Calculations on a neutral S-on-Tl antisite defect in tetragonal Cu4TlS3 (P4/mmm, tetragonal) (32-atom supercell, referenced to the pure elements) with HSE06 (remark: doubtful: it includes the strain energy of another functional's geometry) yield a formation energy of 2.34 eV.